First-principles data

Task: estimate the rev-vdW-DF2 result for the CH3C(C)CHC(CH)CH3* + O* → CH3C(CH)CHC(C)CH2* + OH* step on the (10-15) surface of Ru (remark: not checked against measurements).
Answer: reaction energy (each species adsorbed separately) 0.05 eV

Q: What does PBE0-D3(BJ)/SMD//B3LYP-D4 give for the formation of SiHF2(GeH3) and GeH4 from HF and SiHF(GeH3)2 in aqueous solution (pure water as a continuum only, non-dissociated solutes at 1 mol/L) (remark: checked against only a few measurements; the continuum hydrates HF too weakly)?
A: The Gibbs energy of reaction at 25 °C is -106.2 kJ/mol.

Task: estimate the GGA-PBEsol result for Ru6/Ir(111) (lowest-energy structure found, unreacted with the surface) (remark: the same calculation in r2SCAN+rVV10 missed its lab check).
Answer: binding energy per atom against isolated adatoms (positive if bound) 0.95 eV, energy to detach one atom as an isolated adatom 1.58 eV, energy per atom relative to the bulk metal 1.15 eV, binding energy per atom against free atoms (positive if bound) 6.62 eV, energy to split into adsorbed clusters of 4 and 2 atoms 1.86 eV and energy to split into adsorbed clusters of 3 and 3 atoms 1.84 eV

Task: estimate the HSE06 result for V_O in TiN(001)/m-ZrO2(010)/TiN(001) with 5.5 additional O/nm² (N = 9.2×10¹³ cm⁻², m-ZrO2 site coordinated to 3 Zr, 4.2 Å from the electrode's outermost plane at interface 2) (remark: one site in one model).
Answer: number of Bader electrons that the electrode gains from the defect 0.93 and shortest distance across the vacancy, Zr-Zr 3.66 Å

Q: What does HSE06 on r2SCAN geometries give for a Ga atom (bonded to 4 O at 1.83 to 1.89 Å) in gallium zinc oxide (amorphous, 5 Ga per 1 Zn) (quenched sample no. 2, free of defects) (remark: such values missed their lab check; a learned potential made the glass)?
A: The quadrupole coupling C_Q of ⁷¹Ga is 12.5 MHz.

Q: What does harmonic transition-state theory on RPBE//rev-vdW-DF2 give for the CH2CH* + O* → C2H2* + OH* step on the (211) surface of Rh?
A: The log10 of the forward rate constant in s⁻¹ (200 °C, per site at unit coverages) is -2.4, the log10 of the forward rate constant in s⁻¹ (300 °C, per site at unit coverages) is 0.2, the log10 of the forward rate constant in s⁻¹ (400 °C, per site at unit coverages) is 2.0 and the log10 of the backward rate constant in s⁻¹ (300 °C, per site at unit coverages) is -1.8.

Q: What does GGA-PBEsol give for BaPdSn3 in I4mm, no. 107 (r2SCAN-optimized geometry)?
A: The ballistic conductance per area (across the (001) plane) is 0.309 ×10¹⁵ S/m², the ballistic conductance per area (across the (100) plane) is 0.414 ×10¹⁵ S/m², the ballistic conductance per area (across the (110) plane) is 0.410 ×10¹⁵ S/m², the ballistic conductance per area (across the (101) plane) is 0.408 ×10¹⁵ S/m² and the ballistic conductance per area (across the (111) plane) is 0.406 ×10¹⁵ S/m².

Task: estimate the LAK result for LuOs2Si2 in I4/mmm, no. 139 (remark: not checked against measurements).
Answer: ballistic conductance per area (across the (001) plane) 0.684 ×10¹⁵ S/m², ballistic conductance per area (across the (100) plane) 0.600 ×10¹⁵ S/m², ballistic conductance per area (across the (110) plane) 0.567 ×10¹⁵ S/m², ballistic conductance per area (across the (101) plane) 0.625 ×10¹⁵ S/m², ballistic conductance per area (across the (111) plane) 0.577 ×10¹⁵ S/m² and ballistic conductance per area (mean over all planes) 0.634 ×10¹⁵ S/m²